* ordered Hf0.75Zr0.25N (C2/m), -1.5% uniaxial strain along [010]: DFT-PBEsol atomic volume 11.4 A^3/atom
* ordered Cd0.5Hg0.5S0.75Te0.25 (P3m1): PBE+D3(BJ) atomic volume 27.8 A^3/atom
* SrMgI4 (R-3m): PET-MAD-S 1.6 (machine-learned potential) formation energy -1.51 eV/atom
* Ni4AgCoSn2 (R3m): PET-OMat-S (machine-learned potential) formation energy 0.04 eV/atom
* ordered InSe0.75S0.25 (P3m1): PBE+D3(BJ) directionally averaged hole effective mass (harmonic mean) 0.148 m_0, GH 16.00 GPa, Young's modulus (Voigt–Reuss–Hill average) 40.49 GPa, C11 67.35 GPa, C12 23.44 GPa
* ScYN2 (C2): PET-OMAD-S (machine-learned potential) (remark: without LO-TO splitting) top zone-centre optical mode 616 cm^-1
* Li2AgAl3O6 (C2/m), -2.4% biaxial strain in the (001) plane: DFT-PBE atomic volume 9.2 A^3/atom
* Cd3Be3SSe5 (P3m1): LAK (remark: doubtful: it includes the strain energy of another functional's geometry) formation energy -0.74 eV/atom
* In6Se5S, sheet, +2% uniaxial strain along a shortest lattice vector, other dimensions held: r²SCAN+D3(BJ) (remark: doubtful) directionally averaged hole effective mass (harmonic mean) 5.560 m_0
* hexagonal Ge2Sb2Te5 (P-3m1), +1% uniaxial strain along [1-100]: PBE0@PBE computed lowest direct bandgap 0.984 eV; vs experiment: unstrained Ge2Sb2Te5 (hexagonal, P-3m1): optical gap = 0.5 eV
* Cs2NaLuCl6 double perovskite: DFT-PBE crystallographic density Dx 3.541 g/cc, average nearest-neighbor distance 2.867 Å, a 10.83 Å, mean distance d_avg of the 6 nearest atoms from the Lu site 2.600 Å; vs experiment: a = 10.655 Å (elpasolite (cubic K2NaAlF6 type), powder X-ray diffraction)
* ordered In0.75Ga0.25Se0.75S0.25 (P3m1), +3% biaxial strain in the (0001) plane, other dimensions held: PET-MAD-S 1.6+D3(BJ) (machine-learned potential) (remark: without LO-TO splitting) top zone-centre optical mode 269 cm^-1